Calculated properties

monoclinic CuNOF₆ (C2, monoclinic) was studied in BSE on r2SCAN, where its linear dichroism of the O K edge equals 14.50 Mb and its depth of the O K edge's first peak under the conduction band by the Bethe-Salpeter equation equals 6.5 eV. Within derived from AMSET without the carriers' screening of phonons (r2SCAN's bands fitted to HSE06's, with spin-orbit coupling), and from the phonons' Boltzmann equation (r2SCAN), monoclinic Ag₄CdSi₂Te₇ (C2, monoclinic) (temperature: 300) is found to have a peak figure of merit with holes at 600 K for the lattice scaled from 300 K of 1.01. Within r2SCAN with the gap of HSE06, with independent particles, MgTe (R3m) is found to have a film's extinction coefficient k at 193 nm of 2.09 and a film's refractive index n at 193 nm of 2.20. triclinic InSn₇As₂ (P1, triclinic) was studied in r2SCAN+rVV10, where its formation energy equals 0.0 eV per atom. rhombohedral Cu(CO)(BF₄) (R3m, rhombohedral) was studied in DFT-r2SCAN, where its net magnetic moment equals 0.0 μB per atom. Within DFT-r2SCAN, orthorhombic PaRhGe (Pnma, orthorhombic) is found to have a spin polarisation of the current, negative for the minority spin of 0.00 %, a lowest plasma frequency of any direction of 0.56 eV, a highest plasma frequency of any direction of 0.78 eV, a resistivity times mean free path of 216.6 10⁻¹⁶ Ω m², a resistivity times mean free path, along the best axis of 167.3 10⁻¹⁶ Ω m² and a resistivity times mean free path, along the worst axis of 284.5 10⁻¹⁶ Ω m². orthorhombic Rb₄O (Cmmm, orthorhombic) (spin-orbit: if heavy) was studied in phonons alone in r2SCAN, at 300 K (remark: relaxed again to an a axis 11% longer than its try's), where its phonon-limited resistivity at 300 K in r2SCAN, with any correction for spin-orbit coupling equals 16.78 μΩ cm and its mean free path of electrons at 300 K in r2SCAN, with any correction for spin-orbit coupling equals 24.6 nm. hexagonal Na₃BO₃ (P6₃/m, hexagonal) was studied in DFT-HSE06, where its calculated least direct gap equals 4.45 eV. rhombohedral Sr₂Pr₃As₄Br (R3̄m, rhombohedral) was studied in r2SCAN+rVV10 (remark: 4f moments left out), where its net magnetic moment equals 0.0 μB per atom. Sn4Se3S (Pm) (temperature: 600, bands: hse06, carriers: holes, doping: 19) was studied in AMSET without the carriers' screening of phonons (r2SCAN's bands fitted to HSE06's, with spin-orbit coupling), where its share of polar phonons in the pure crystal's scattering of holes at 600 K equals 88 %, its rate at which polar phonons scatter holes in the pure crystal at 600 K equals 103.9 per ps, its conductivity with 10¹⁹ holes per cm³ at 600 K by AMSET equals 46 S/cm and its Seebeck coefficient with 10¹⁹ holes per cm³ at 600 K by AMSET equals 343 μV/K. Within DFT-HSE06, ZnAl2Te4 (Pc) is found to have a formation energy of -0.6 eV per atom. Within DFT-r2SCAN, monoclinic TiSnF₆ (Cc, monoclinic) is found to have an electronic permittivity by r2SCAN of 2.90.